{"compound": "AgAlTeSe", "space_group": "I212121, No. 24", "system": "N incorporated on the Te sublattice (N(Te)), in the growth limit that most favours this defect", "method": "r²SCAN+rVV10 with HSE06 band edges", "formation energy with Fermi level in mid gap [eV]": 2.62}
{"compound": "MgHg3Se4", "space_group": "P-43m, No. 215", "system": "Li incorporated on the Hg sublattice (Li(Hg)), in the growth limit that most favours this defect", "method": "r²SCAN+rVV10 with HSE06 band edges", "formation energy with Fermi level in mid gap [eV]": 0.45}
{"compound": "Mg2SnSiP4", "space_group": "I-4, No. 82", "system": "H interstitial defect (H(i)), in the growth limit that most favours this defect", "method": "r²SCAN with HSE06 band edges", "formation energy with Fermi level in mid gap [eV]": 1.41}
{"compound": "beta-cesium sulphate", "system": "N incorporated on the O sublattice (N(O)), 4c site (0.2, 0.25, 0.45), most favorable growth conditions for this defect", "method": "r²SCAN with HSE06 band edges", "formation energy with Fermi level in mid gap [eV]": 2.96}
{"compound": "BaAgScSe3", "space_group": "P21/m", "system": "Zr on Sc's site, in the growth that favours it most", "method": "r²SCAN+rVV10 with HSE06 band edges", "formation energy with Fermi level in mid gap [eV]": 0.43}
{"compound": "rhombohedral C3S", "space_group": "R3m, No. 160", "system": "vacant O site (Va(O)), lattice site 3a (0 0 0.94), growth environment most favourable for its incorporation", "method": "r²SCAN with HSE06 band edges", "remark": "further charges may be stable; The perfect crystal gains by a distortion that a defect or a carrier set off in another calculation, so it is probably unstable at 0 K, and these numbers are for the undistorted form", "formation energy with Fermi level in mid gap [eV]": -1.10}
{"compound": "SrAu2O4", "space_group": "I41/a, No. 88", "system": "Cl incorporated on the O sublattice (Cl(O)), chemical potential limit: equilibrium with host decomposition phases", "method": "r²SCAN with HSE06 band edges", "formation energy with Fermi level in mid gap [eV]": 2.52}
{"compound": "zinc-blende cadmium(II) telluride", "system": "As incorporated on the Te sublattice (As(Te)), in the growth limit that most favours this defect", "method": "r²SCAN+rVV10 with HSE06 band edges", "remark": "further charges may be stable", "formation energy with Fermi level in mid gap [eV]": 0.45}
{"compound": "BaBi2O4", "space_group": "C2/m, No. 12", "system": "Sn incorporated on the Bi sublattice (Sn(Bi)), 4i site, fractional coordinates 0.43, 0, 0.74, growth regime where this defect forms most readily", "method": "r²SCAN+rVV10 with HSE06 band edges", "formation energy with Fermi level in mid gap [eV]": 1.47}
{"compound": "CdZnO2", "space_group": "Pna21", "system": "Al on Zn's site, in the growth that favours it most", "method": "r²SCAN with HSE06 band edges", "remark": "Its formation energy is below zero at every Fermi level, so either the crystal takes up this defect in bulk, or a competing phase that would limit it isn't listed", "formation energy with Fermi level in mid gap [eV]": -1.35}
{"compound": "Al2(CN2)3", "space_group": "R-3c, No. 167", "system": "S incorporated on the N sublattice (S(N)), chemical potential limit: equilibrium with host decomposition phases", "method": "r²SCAN with HSE06 band edges", "formation energy with Fermi level in mid gap [eV]": 2.19}
{"compound": "Na2BeB2O5", "space_group": "C2/c, No. 15", "system": "F incorporated on the O sublattice (F(O)), 8f site at (0.17, 0.09, 0.87), most favorable growth conditions for the defect", "method": "r²SCAN with HSE06 band edges", "formation energy with Fermi level in mid gap [eV]": 0.81}
{"compound": "Al2SiTe", "space_group": "I-42d, No. 122", "system": "H interstitial defect (H(i)), in the growth limit that most favours this defect", "method": "r²SCAN+rVV10 with HSE06 band edges", "formation energy with Fermi level in mid gap [eV]": 1.38}
{"compound": "half-Heusler ScAuSn", "system": "vacant Au site (Va(Au)), in the growth limit that most favours this defect", "method": "r²SCAN with HSE06 band edges", "formation energy with Fermi level in mid gap [eV]": 0.84}
{"compound": "HgP2", "space_group": "P43212", "system": "C on P's site, site 8b at 0.02 0.02 0.63, in the growth that favours it most", "method": "r²SCAN with HSE06 band edges", "remark": "further charges may be stable", "formation energy with Fermi level in mid gap [eV]": 2.24}
{"compound": "orthorhombic scandium tungstate", "system": "Nd incorporated on the Sc sublattice (Nd(Sc)), in the growth limit that most favours this defect", "method": "r²SCAN with HSE06 band edges", "formation energy with Fermi level in mid gap [eV]": 0.74}